Computed values

isolated slab with 6 metal-atom layers built from bulk ferroelectric Pca21 Hf0.5Zr0.5O2 in the (100) orientation, polar axis ∥ c, Hf–Zr alternating planes, 1×2 cell, bare, 2 Dy on Hf and 1 V_O per 51 Å² cell, dopants one cation layer beneath the surface at the lower-vacuum-level face (as found before doping); r²SCAN+rVV10 (remark: this method missed its lab check; the doped film is only metastable; the doped film is only metastable with the dopants in the middle; includes a rearrangement of a face with the dopants in the middle); Dy segregation energy relative to the film centre, negative when favourable: -0.067 eV per Dy
freestanding HfO2 membrane with (-111) faces and 6 cation layers, derived from the monoclinic P21/c polymorph, Hf-site Dy doping in the second metal layer, 2 Dy and 1 vacant O site per 44 Å² of film, uncapped; r²SCAN on r²SCAN+rVV10 geometries (remark: the same calculation in r2SCAN+rVV10 missed its lab check; includes a move of the O vacancy to the surface); Dy segregation energy relative to the film centre, negative when favourable: -0.488 eV per Dy
a free-standing (101) film of 6 cation layers cut from tetragonal (P42/nmc) ZrO2, indexed on a 3.6 × 3.6 × 5.2 Å cell, bare, doped with 2 Dy for Zr and 1 O vacancy per 45 Å² cell, dopants in the second cation layer; one-shot HSE06 on r²SCAN+rVV10 orbitals and geometries (remark: the same calculation in r2SCAN+rVV10 missed its lab check; the doped film is only metastable with the dopants in the middle); Dy segregation energy relative to the film centre, negative when favourable: -0.440 eV per Dy